silicon-rich hydrogenated amorphous silicon nitride (SiN:H) with 13% H (modelled as Si52N56H16), reaction Si-N + NH3 → Si-NH2 + H-N of one molecule with one Si-N bond, at one 1.83 Å bond picked for a low product, with the attacked Si bonded to 3 N and 1 Si, and the leaving N to 3 Si at angles of 114° and 125° to the bond, at the transition state by r2SCAN+rVV10 (remark: the glass is a bond-switching model) → Bader charge of the attacked Si 2.04 e, Bader charge of the leaving N -2.16 e, Bader charge of the molecule's N -1.58 e, Bader charge of the transferred H 0.47 e
hydrogenated amorphous silicon carbide (SiC:H) with 42% H (modelled as Si40C44H60), reaction Si-Si + HCl → Si-Cl + H-Si of one molecule with one Si-Si bond, at one 2.28 Å bond picked for a low transition state, with the attacked Si bonded to 2 C and 2 Si, and the leaving Si to 3 C and 1 Si at angles of 103°, 112° and 117° to the bond, with the molecule beside it, before it reacts by r2SCAN+rVV10 (remark: the glass is a bond-switching model) → Bader charge of the attacked Si 1.61 e, Bader charge of the leaving Si 1.80 e, Bader charge of the molecule's Cl -0.38 e, Bader charge of the transferred H 0.33 e